First-principles data

- SbGaSSe2 in R3m: PET-OMat-S+D3(BJ) (machine-learned potential) Hill shear modulus 14.97 GPa, VRH-averaged elastic modulus E 39.21 GPa, elastic stiffness constant C11 72.90 GPa, elastic stiffness constant C12 26.79 GPa, elastic stiffness constant C13 17.48 GPa, elastic stiffness constant C33 48.71 GPa
- In5P4Sb in Imm2: PET-MAD-S 1.6 (machine-learned potential) Hill shear modulus 27.85 GPa, VRH-averaged elastic modulus E 72.26 GPa, νH 0.297, hardness (Vickers, empirical estimate) 4.206 GPa, speed of sound (longitudinal, polycrystalline) 4.400 km/s, transverse elastic wave velocity in the polycrystal 2.365 km/s
- GaAt3 in C2/m: HSE06+D3(BJ) Hill shear modulus 9.75 GPa, VRH-averaged elastic modulus E 24.97 GPa, highest Gamma-point phonon wavenumber of the calculated cell 181.1 1/cm, νH 0.281
- Li2RbPSe3S in Cm: PET-OMat-S (machine-learned potential) Hill shear modulus 11.82 GPa, VRH-averaged elastic modulus E 30.38 GPa, highest Gamma-point phonon wavenumber of the calculated cell 497.9 1/cm, mixing energy relative to Li2RbPS4 and Li2RbPSe4 in the I-42m structure 2.674 meV atom⁻¹, νH 0.285, speed of sound (longitudinal, polycrystalline) 3.496 km/s
- ScRhH6 in R-3m: PET-OMAD-S (machine-learned potential) Hill shear modulus 61.90 GPa, VRH-averaged elastic modulus E 150.2 GPa, elastic stiffness constant C11 220.4 GPa, elastic stiffness constant C12 36.61 GPa, elastic stiffness constant C13 14.08 GPa, elastic stiffness constant C33 217.8 GPa
- Fe2Pt3Ni in C2/m: EAM (force field) Hill shear modulus 54.40 GPa, VRH-averaged elastic modulus E 150.3 GPa, νH 0.382, speed of sound (longitudinal, polycrystalline) 4.162 km/s, transverse elastic wave velocity in the polycrystal 1.822 km/s, elastic-constant Debye temperature TD 262.1 K
- Cd2Hg2SSeTe2 in Cmm2: Stillinger-Weber (force field) Hill shear modulus 20.59 GPa, VRH-averaged elastic modulus E 54.08 GPa, highest Gamma-point phonon wavenumber of the calculated cell 330.9 1/cm, mixing energy relative to Cd4SSeTe2 and Hg4SSeTe2 in the P-42m structure -0.925 meV atom⁻¹, νH 0.313, speed of sound (longitudinal, polycrystalline) 3.318 km/s
- HfLu2Au in P4/mmm: PET-OMat-S (machine-learned potential) Hill shear modulus 37.10 GPa, VRH-averaged elastic modulus E 96.04 GPa, elastic stiffness constant C11 123.8 GPa, elastic stiffness constant C12 49.35 GPa, elastic stiffness constant C13 61.00 GPa, elastic stiffness constant C33 109.8 GPa
- TaW3 in P2/m: EAM (force field) Hill shear modulus 130.5 GPa, VRH-averaged elastic modulus E 338.5 GPa, νH 0.297, speed of sound (longitudinal, polycrystalline) 4.920 km/s, transverse elastic wave velocity in the polycrystal 2.644 km/s, elastic-constant Debye temperature TD 346.7 K
- KTlSr2Br6 in R3: PBEsol Hill shear modulus 5.48 GPa, VRH-averaged elastic modulus E 15.00 GPa, elastic stiffness constant C11 29.22 GPa, elastic stiffness constant C12 19.28 GPa, elastic stiffness constant C13 15.50 GPa
- Hf3ZrSn2C2 in P3m1: MACE-MPA-0 (machine-learned potential) Hill shear modulus 98.42 GPa, VRH-averaged elastic modulus E 246.5 GPa, elastic stiffness constant C11 298.0 GPa, elastic stiffness constant C12 120.7 GPa, elastic stiffness constant C13 92.63 GPa, elastic stiffness constant C33 287.3 GPa
- aluminum(III) oxide in Pnnm: PBEsol Hill shear modulus 38.43 GPa, VRH-averaged elastic modulus E 96.15 GPa, νH 0.251, speed of sound (longitudinal, polycrystalline) 6.811 km/s, transverse elastic wave velocity in the polycrystal 3.927 km/s [expt.: Al2O3 (R-3c): Poisson's ratio = 0.22 (ceramic, sintered); Al2O3 (phase not stated): shear modulus = 152 GPa (ceramic, 298 K, 99.5% purity), Young's modulus = 380 GPa (whisker), longitudinal speed of sound = 10.8 km/s (298 K); Al2O3 (sapphire, R-3c): transverse speed of sound = 6.42 km/s]
- KAgPCl6 in C2: PET-MAD-S 1.6 (machine-learned potential) Hill shear modulus 3.53 GPa, VRH-averaged elastic modulus E 9.44 GPa, νH 0.337, speed of sound (longitudinal, polycrystalline) 2.354 km/s, transverse elastic wave velocity in the polycrystal 1.167 km/s, elastic-constant Debye temperature TD 128.7 K
- hafnium(IV) sulfide in Fd-3m: r2SCAN Hill shear modulus 33.80 GPa, VRH-averaged elastic modulus E 82.57 GPa, elastic stiffness constant C11 81.42 GPa, elastic stiffness constant C12 33.42 GPa, elastic stiffness constant C44 42.52 GPa, νH 0.222
- RuAl5 in P2/m: PET-OMat-S (machine-learned potential) Hill shear modulus 57.43 GPa, VRH-averaged elastic modulus E 147.1 GPa, νH 0.281, speed of sound (longitudinal, polycrystalline) 6.636 km/s, transverse elastic wave velocity in the polycrystal 3.664 km/s, elastic-constant Debye temperature TD 490.0 K
- TiNi6In in P4/mmm: PET-OMat-S (machine-learned potential) Hill shear modulus 75.69 GPa, VRH-averaged elastic modulus E 197.8 GPa, elastic stiffness constant C11 234.2 GPa, elastic stiffness constant C12 139.0 GPa, elastic stiffness constant C13 138.5 GPa, elastic stiffness constant C33 231.3 GPa
- InB4P4Sb in I-4: PET-OMAD-S (machine-learned potential) Hill shear modulus 82.98 GPa, VRH-averaged elastic modulus E 204.2 GPa, elastic stiffness constant C11 220.4 GPa, elastic stiffness constant C12 66.12 GPa, elastic stiffness constant C13 87.35 GPa, elastic stiffness constant C33 212.9 GPa
- VOsPt2 in P4/mmm: PET-OMat-S (machine-learned potential) Hill shear modulus 149.7 GPa, VRH-averaged elastic modulus E 379.2 GPa, elastic stiffness constant C11 414.3 GPa, elastic stiffness constant C12 214.3 GPa, elastic stiffness constant C13 187.7 GPa, elastic stiffness constant C33 433.5 GPa
- CdZnHg2SeTe3 in Cm: PET-OMAD-S (machine-learned potential) Hill shear modulus 14.08 GPa, VRH-averaged elastic modulus E 38.14 GPa, highest Gamma-point phonon wavenumber of the calculated cell 190.3 1/cm, mixing energy relative to CdHg3SeTe3 and CdZn3SeTe3 in the R3m structure 3.180 meV atom⁻¹, νH 0.354, speed of sound (longitudinal, polycrystalline) 3.002 km/s
- Cd5OTe4 in I-4m2: SevenNet-l3i5 (machine-learned potential) Hill shear modulus 12.33 GPa, VRH-averaged elastic modulus E 33.60 GPa, elastic stiffness constant C11 61.31 GPa, elastic stiffness constant C12 28.47 GPa, elastic stiffness constant C13 35.03 GPa, elastic stiffness constant C33 47.24 GPa
- SnHg4Se5 in I-4: MACE-MPA-0 (machine-learned potential) Hill shear modulus 2.28 GPa, VRH-averaged elastic modulus E 6.70 GPa, elastic stiffness constant C11 35.49 GPa, elastic stiffness constant C12 31.84 GPa, elastic stiffness constant C13 29.58 GPa, elastic stiffness constant C33 38.35 GPa
- MgHgSeTe in Cm: r2SCAN Hill shear modulus 13.65 GPa, VRH-averaged elastic modulus E 37.01 GPa, highest Gamma-point phonon wavenumber of the calculated cell 287.3 1/cm, νH 0.356, speed of sound (longitudinal, polycrystalline) 3.260 km/s, transverse elastic wave velocity in the polycrystal 1.542 km/s
- Pb2SbBr in R-3m: PET-OMAD-S (machine-learned potential) Hill shear modulus 15.92 GPa, VRH-averaged elastic modulus E 42.30 GPa, elastic stiffness constant C11 66.79 GPa, elastic stiffness constant C12 27.98 GPa, elastic stiffness constant C13 33.88 GPa, elastic stiffness constant C33 47.93 GPa
- diindium pentatelluride(I): PET-OMat-S+D3(BJ) (machine-learned potential) Hill shear modulus 8.91 GPa, VRH-averaged elastic modulus E 23.31 GPa, νH 0.309